Simulation summary

Within transition-state theory on r²SCAN+rVV10, the reaction O-[C3H9Si]* + HfCl4 → O-HfCl3* + [C3H9Si]Cl at a full inhibitor layer of (dimethylamino)trimethylsilane (bound by SiMe3(NMe2) + H* → SiC3H9* + C2H7N; 2.5 per nm²), less one molecule per cell, on (101) face of α-cristobalite (SiO2) bearing 4.9 single silanol groups per square nanometer (cell footprint 1.63 nm², gas pressure set to 10 Pa) (remark: not checked against measurements; with estimated vibrations) is found to have a lg(r_net / s⁻¹) per site, competing pathways excluded, T = 150 °C of -13.0, a lg(r_net / s⁻¹) per site, competing pathways excluded, T = 250 °C of -10.7 and a lg(r_net / s⁻¹) per site, competing pathways excluded, T = 350 °C of -9.1.
The reaction [C6H6O3P]* + HfCl4 → Cl* + [C6H6O3P]HfCl3* at a full inhibitor layer of phenylphosphonic acid (bound by PhPO3H2 → PC6H6O3* + ½ H2; 4.7 per nm²) on bare Cu(111) slab (cell footprint 1.48 nm², gas pressure set to 10 Pa) was studied in transition-state theory on optB88-vdW//r²SCAN+rVV10 (remark: not checked against measurements; a higher saddle may lie on the way; from a constrained structure, not a true saddle; includes a rearrangement of the surface; the product can fall back, so it assumes a further step that takes 1 s; with estimated vibrations), where its lg(r_net / s⁻¹) per site, competing pathways excluded, T = 150 °C equals -17.7, its lg(r_net / s⁻¹) per site, competing pathways excluded, T = 250 °C equals -16.8 and its lg(r_net / s⁻¹) per site, competing pathways excluded, T = 350 °C equals -16.2.
The reaction O-H* + Ru(EtCp)2 → O-Ru(EtCp)* + EtCpH (Ru(EtCp)2 = bis(ethylcyclopentadienyl)ruthenium) on rutile SnO2(110) terminated by 4.7 terminal and 4.7 bridging OH groups per nm² (cell footprint 1.29 nm², gas pressure set to 10 Pa) was studied in transition-state theory on r²SCAN+rVV10 (remark: this method missed its lab check on sticking probabilities; an electron probably moves on adsorption; sensitive to the slab's thickness), where its lg(r_net / s⁻¹) per site, competing pathways excluded, T = 150 °C equals -15.0, its lg(r_net / s⁻¹) per site, competing pathways excluded, T = 250 °C equals -12.2, its lg(r_net / s⁻¹) per site, competing pathways excluded, T = 350 °C equals -10.2 and its lg(r_net / s⁻¹) per site, competing pathways excluded, T = 450 °C equals -8.7.
Within transition-state theory on ωB97M-V//r²SCAN+rVV10, the reaction Si3H8 → SiH(SiH3)2* + H* (with one of the surface's OH pulled off it and onto the Si in the product's settled form, so that the unit has no bond to the surface) on amorphous Al2O3 with 7.2 OH/nm² (cell footprint 1.11 nm², gas pressure set to 10 Pa) (remark: r2SCAN+rVV10 missed its lab check on sticking probabilities; a higher saddle may lie on the way; a product has no bond to the surface, and might desorb; includes a surface proton's move; one patch of a glass that a learned potential made; the product can fall back, so it assumes a further step that takes 1 s; the slab has a lower form; with estimated vibrations) is found to have a lg(r_net / s⁻¹) per site, competing pathways excluded, T = 150 °C of -11.9, a lg(r_net / s⁻¹) per site, competing pathways excluded, T = 250 °C of -12.5, a lg(r_net / s⁻¹) per site, competing pathways excluded, T = 350 °C of -12.8 and a lg(r_net / s⁻¹) per site, competing pathways excluded, T = 450 °C of -13.1.
The reaction MoCp2H2 → MoH(C5H5)2* + H* (MoCp2H2 = bis(cyclopentadienyl)dihydridomolybdenum) on amorphous HfO2 with 6.7 OH/nm² (cell footprint 1.19 nm², gas pressure set to 10 Pa) was studied in transition-state theory on rev-vdW-DF2//r²SCAN+rVV10 (remark: this method missed its lab check on sticking probabilities; from a constrained structure, not a true saddle; one patch of a glass that a learned potential made; the product can fall back, so it assumes a further step that takes 1 s; with estimated vibrations), where its lg(r_net / s⁻¹) per site, competing pathways excluded, T = 150 °C equals -19.8, its lg(r_net / s⁻¹) per site, competing pathways excluded, T = 250 °C equals -18.7, its lg(r_net / s⁻¹) per site, competing pathways excluded, T = 350 °C equals -18.0 and its lg(r_net / s⁻¹) per site, competing pathways excluded, T = 450 °C equals -17.5.
Within transition-state theory on optB88-vdW//r²SCAN+rVV10, the reaction O-H* + Ru(cymene)(chd) → O-Ru(chd)(cymene·H)* (Ru(cymene)(chd) = (1,3-cyclohexadiene)(p-cymene)ruthenium) on amorphous Ta2O5 with 4.7 OH/nm² (cell footprint 1.27 nm², gas pressure set to 10 Pa) (remark: r2SCAN+rVV10 missed its lab check on sticking probabilities; a lower path may exist; one patch of a glass that a learned potential made; the product can fall back, so it assumes a further step that takes 1 s; the slab has a lower form; with estimated vibrations) is found to have a lg(r_net / s⁻¹) per site, competing pathways excluded, T = 150 °C of -12.3, a lg(r_net / s⁻¹) per site, competing pathways excluded, T = 250 °C of -10.9, a lg(r_net / s⁻¹) per site, competing pathways excluded, T = 350 °C of -11.7 and a lg(r_net / s⁻¹) per site, competing pathways excluded, T = 450 °C of -12.4.
Within transition-state theory on rev-vdW-DF2//r²SCAN+rVV10, the reaction Mo(NtBu)2(NMe2)* + H2 → MoH(NtBu)2* + HNMe2 on wurtzite CoO(0001) with 5.7 bridging OH per nm² (a model of cobalt's native oxide), carrying the product of O-H* + Mo(NtBu)2(NMe2)2 → O-Mo(NtBu)2(NMe2)* + HNMe2 (cell footprint 1.40 nm², gas pressure set to 10 Pa) (remark: not checked against measurements; the reference surface relaxed to a lower form; this method nearly closes the oxide's gap; with estimated vibrations) is found to have a lg(r_net / s⁻¹) per site, competing pathways excluded, T = 150 °C of -12.2, a lg(r_net / s⁻¹) per site, competing pathways excluded, T = 250 °C of -9.3, a lg(r_net / s⁻¹) per site, competing pathways excluded, T = 350 °C of -7.4 and a lg(r_net / s⁻¹) per site, competing pathways excluded, T = 450 °C of -6.0.
Within transition-state theory on r²SCAN+rVV10, the reaction [C3H7Cl2Si]* + MoCl5 → Cl* + [C3H7Cl2Si]MoCl4* at a full inhibitor layer of trichloro(propyl)silane (bound by Si(nPr)Cl3 → SiC3H7Cl2* + Cl*; 1.7 per nm²) on bare (100) face of TiN (cell footprint 1.78 nm², gas pressure set to 10 Pa) (remark: not checked against measurements; from a constrained structure, not a true saddle; in the adsorbed product the ligand only bridges to the surface; no saddle was found; the product can fall back, so it assumes a further step that takes 1 s; with estimated vibrations) is found to have a lg(r_net / s⁻¹) per site, competing pathways excluded, T = 250 °C of -3.7, a lg(r_net / s⁻¹) per site, competing pathways excluded, T = 400 °C of -2.9 and a lg(r_net / s⁻¹) per site, competing pathways excluded, T = 550 °C of -2.4.